First-principles data

Experimentally, bulk CrB (orthorhombic, Bf type, Cmcm) has a band gap of 0 eV (metallic, no gap). At the HISS level, the (100) face of chromium monoboride (CrB) (space group Cmcm) (4.3 Å film) shows a theoretical electronic band gap of 0.00 eV.
At the PET-MAD-S 1.6 (machine-learned potential) level, a neutral W monovacancy in VWMoRu (space group F-43m) (32-atom cell, from the pure elements) shows a formation energy of 2.36 eV.
According to LDA+U, MnHfAs2O8 (space group I-4m2) (remark: not the ground state) has a maximum local spin moment of 4.638 μ_B.
At the BEEF-vdW level, a neutral C interstitial in V2MoFe (space group P4/mmm) (32-atom cell) (remark: doubtful: the average over energy may be far from the value at the Fermi level itself, and can even change the other way) shows a density of states within about 0.4 eV of the Fermi energy of 0.784 states/eV per atom.
At the DFT (PBEsol) level, LuGaO3 (space group R-3c) shows a ⟨ε∞⟩ of 4.668, an orientationally averaged refractive index in the long-wavelength limit of 2.160 and a birefringence (ne − no) of -0.068.
According to DFT (PBEsol), the (010) surface of NaO2Br (space group P21/c) (11.3 Å film) has an E_vac − E_VBM of 4.67 eV.
According to HSE12, the (100) surface of Ti6CN2O3 (space group C2/m) (6.4 Å film) has a work function φ of 2.05 eV.
At the DFT (r2SCAN) level, a neutral Cl-on-S antisite in a sheet of AlSCl (36-atom cell) (remark: doubtful) shows a work function φ of 4.00 eV.
According to DFT (r2SCAN), a neutral N interstitial in TiMoSi (space group Pnma) (24-atom cell, from the pure elements) has a formation energy of -0.10 eV.
At the hybrid DFT (HSE06) level, BeZnSe2 (space group Pmn21) shows a cell volume per atom of 19.9 Å³/atom.
According to PET-MAD-S 1.6 (machine-learned potential), the (100) face of TiRh2Sn (space group I4/mmm) (6.1 Å film) has a γ_surf of 1.85 J/m².
At the DFT (r2SCAN) level, In3Ga2As2PSb2 (space group C2) shows a mixing enthalpy with respect to I-4m2 In3Ga2As3Sb2 and I-4m2 In3Ga2P3Sb2 of 1.529 meV per atom.
At the AM05 level, Pb incorporated on the Ti sublattice in Cr3Si-type Ti3Pt (1 in 24) (remark: doubtful: it includes the strain energy of another functional's geometry) shows a ΔE_sub of 1.22 eV.
According to WC, Te incorporated on the P sublattice (4-fold site) in Sr2Pd4P3 (space group I-4m2) (1 in 15) has a density of states within about 0.4 eV of the Fermi energy of 0.411 states/eV per atom.
At the hybrid DFT (HSE06) level, NbPt2Al5 (space group Fmmm) shows a cell volume per atom of 15.3 Å³/atom.
According to vdW-DF3-opt2, Ca2TeCl2 (space group P-3m1) has a shear modulus (VRH average) of 16.61 GPa, a Young's modulus (Voigt–Reuss–Hill average) of 43.65 GPa, a second-order elastic constant C11 of 63.16 GPa, a second-order elastic constant C12 of 29.23 GPa and a second-order elastic constant C13 of 35.02 GPa.
At the hybrid DFT (HSE06) level, the (001) face of alpha-sodium antimony disulfide (14.2 Å film) shows an average nearest-neighbor distance of 2.543 Å, a geometric slab thickness excluding atomic radii of 11.45 Å and a smallest interatomic separation of 2.354 Å.
At the DFT (r2SCAN) level, Ru2CoAl3 (space group P4/mmm) shows a density of states within about 0.4 eV of the Fermi energy of 0.625 states/eV per atom.
At the hybrid DFT (HSE06) level, neutral Cd on the Hg site (site 2 of 3) in CdHgSe2 (space group P3m1) (36-atom cell) shows a theoretical widest DOS gap near the Fermi level EF of 0.593 eV and a theoretical E_LUMO − E_HOMO of 0.593 eV.
According to PET-OMAD-S (machine-learned potential), TiV5 (space group P2/m) has a cell volume per atom of 13.5 Å³/atom.
At the DFT (PBEsol) level, the (100) surface of Ba2CoB2O6 (space group C2/m) (4.2 Å film) (remark: not the ground state) shows a γ_surf of 0.64 J/m².
According to DFT (r2SCAN), Ti incorporated on the Ir sublattice in A15 Cr3Ir (1 in 8) has a ΔE_sub of 0.40 eV.
According to DFT (PBEsol), the (010) face of Pd4AuIn (space group C2/m) (7.8 Å film) has a work function φ of 4.96 eV.
At the DFT (LDA) level, SrAg2Te2 (space group I4/mmm) shows a second-order elastic constant C13 of 39.62 GPa, a second-order elastic constant C33 of 108.5 GPa, a second-order elastic constant C44 of 11.15 GPa, a Voigt-Reuss-Hill Poisson ratio ν_VRH of 0.352, a longitudinal sound velocity vl (polycrystalline) of 3.385 km/s and a transverse sound velocity vt of the polycrystalline aggregate of 1.616 km/s.
According to DFT (PBEsol), Sc incorporated on the Ti sublattice in MgLu2TiO6 (space group P21/c) (1 in 4) (remark: doubtful) has a net magnetic moment of the simulation cell (spin only) of 0.491 μ_B and a maximum local spin moment of 0.040 μ_B.
According to HSE03, LaCo2Ga5 (space group Immm) has a theoretical electronic band gap of 0.00 eV.
At the PBEsol+DMFT level, LiCo2Si (space group Fm-3m) shows a maximum dynamically screened moment of a d shell in the paramagnetic state of 0.110 μ_B, a max. instantaneous d moment of 1.332 μ_B and a quasiparticle mass renormalisation of 1.375.
At the vdW-DF-C09 level, a (010)-oriented film of IrNiO4 (about 12 Å thick ({110} on the underlying tetragonal axes), with S for the outermost O) shows a magnetization M of 0.09 μB per atom.
At the r2SCAN-L level, a neutral S monovacancy (next to 3 Zr) in ZrMoS2Te2 (space group P3m1) (24-atom cell) shows a density of states within about 0.4 eV of the Fermi energy of 0.376 states/eV per atom.
At the DFT (LDA) level, the (110) surface of Sc2IrPt (space group P4/mmm) (9.1 Å film) (remark: doubtful: it includes the strain energy of another functional's geometry) shows a γ_surf of 1.86 J/m².
According to DFT (PBEsol), Ti3In3Al2 (space group P-62m) has a density of states within about 0.2 eV of the Fermi energy of 0.875 states/eV per atom, a shear modulus (VRH average) of 66.76 GPa, a Young's modulus (Voigt–Reuss–Hill average) of 163.9 GPa, a second-order elastic constant C11 of 165.0 GPa, a second-order elastic constant C12 of 58.70 GPa and a second-order elastic constant C13 of 69.20 GPa.
According to DFT (r2SCAN), the (010) face of Co4PdNi (space group Amm2) (6.4 Å film) has a work function φ of 4.47 eV.